Crystal  Space group  System  Theory  Substitutional energy [eV]
rhombohedral Ca2Mg3Ga  #166  substitutional zinc on the gallium site, 1 in every 4 substituted  DFT-HSE06  0.33
tetragonal LaY2In9  #123  substitutional zirconium on the yttrium site, 1 in every 4 substituted  PET-OMat-S (machine-learned potential)  0.83
rhombohedral RhTe6Br3  #167  substitutional iodine on the bromine site, 1 in every 12 substituted  r2SCAN+D3(BJ)  0.32
cubic ordered Ba0.875Ca0.125  #225  substitutional lanthanum on the calcium site, 1 in every 4 substituted  DFT-PBEsol  0.49